Computed values

crystal & space group & case & theory & result \\
\hline
NbIrGe & Pnma, #62 & - & PBEsol & net spin moment 0.0 μB/atom \\
Hf2Ga & I4/mcm & (312) surface & r2SCAN & work function Φ 4.0 eV \\
stannite Cu$_{2}$ZnSiTe$_{4}$ & - & - & Boltzmann equation in r²SCAN+rVV10 & proportion of κ$_{L}$ due to wave-like phonon tunnelling at room temperature (Boltzmann equation, r2SCAN) 1.10 %; lattice thermal conductivity anisotropy ratio κ$_{max}$/κ$_{min}$ at room temperature (BTE, r2SCAN) 1.24; smallest eigenvalue of the κ$_{L}$ tensor at room temperature (r2SCAN-BTE) 8.02 W/(m·K); average phonon broadening relative to mode frequency at room temperature from the BTE with the r2SCAN functional 1.06 %; mean κ$_{lat}$ at room temperature obtained by solving the phonon Boltzmann equation with r2SCAN force constants 9.29 W/(m·K) \\
Hf$_{6}$CoBi$_{2}$ & P$\bar{6}$2m, #189 & - & r2SCAN & formation energy per atom -0.3 eV per atom \\
Hf$_{3}$Cu$_{4}$Si$_{2}$ & P$\bar{6}$2m, #189 & start: PBEsol & G0W0@PBEsol & electron lifetime at 2 eV (G0W0 on PBEsol) 6.6 fs; PBEsol+G₀W₀ inelastic mean free path (IMFP) of 2 eV electrons 1.7 nm; quasihole lifetime at 2 eV from one-shot GW on top of PBEsol 8.8 fs; inelastic mean free path λ$_{h}$ for holes at 2 eV from one-shot GW with a PBEsol starting point 2.1 nm; PBEsol+G₀W₀ inelastic mean free path (IMFP) of 5 eV electrons 0.7 nm \\
orthorhombic calcium metaplumbate & - & - & r2SCAN & volume 14 Å³ per atom \\
ZrSnO$_{4}$ & P2/c, #13 & - & r²SCAN with independent particles and HSE06's gap, at 589 nm & optical birefringence at λ = 589 nm (provided ħω is below the direct bandgap) 0.063; real part of the refractive index at 589 nm (provided the direct gap exceeds the photon energy) 2.04 \\
Cu2GaAlTe4 & I-4 & - & DD-RSH-CAM with spin-orbit coupling & calculated DD-RSH-CAM direct–fundamental gap difference E$_{g}$,dir − E$_{g}$ 0.16 eV \\